Calculated properties

Calculations on CdAl₁₂O₁₉ (P6₃/mmc) with r2SCAN+rVV10 yield a mean atomic volume of 9.1 A^3/atom.